Computed values

loss of one H atom from adsorbed CH₃NHCH₂ to the Rh(111) surface, leaving CH₃NHCH* and H*; rev-vdW-DF2; C-H distance in the transition state (breaking bond) 1.55 Å; magnitude of the transition state's imaginary frequency (rigid slab) 790 cm-1; net Bader charge on the adsorbate in the transition state -0.03 e; zero-point correction to the forward barrier -0.16 eV
decomposition step of surface-bound cyclic C(CHCH₃)CCHCHCH to cyclic C(CHCH₂)CCHCHCH plus adsorbed H on Ru(10-15); rev-vdW-DF2; C-H distance in the transition state (breaking bond) 1.18 Å; magnitude of the transition state's imaginary frequency (rigid slab) 113 cm-1; net Bader charge on the adsorbate in the transition state -0.82 e; zero-point correction to the forward barrier -0.05 eV
the reaction Mo(C6H6)2* → Mo(cyclo[CCHCHCHCHCH])(C6H6)* + H* on Mo(110) precovered with 4.6 H per nm², 1.75 nm² cell; rev-vdW-DF2; C-H distance in the transition state (breaking bond) 1.63 Å; magnitude of the transition state's imaginary frequency (rigid slab) 1008 cm-1; net Bader charge on the adsorbate in the transition state -0.95 e; zero-point correction to the forward barrier -0.17 eV
loss of one H atom from adsorbed CH₃CH₂C(O)CHCCHCH to the Ir(211) surface, leaving CH₃CH₂C(O)CHCCHC* and H*; rev-vdW-DF2; C-H distance in the transition state (breaking bond) 1.47 Å; magnitude of the transition state's imaginary frequency (rigid slab) 796 cm-1; net Bader charge on the adsorbate in the transition state -0.82 e; zero-point correction to the forward barrier -0.21 eV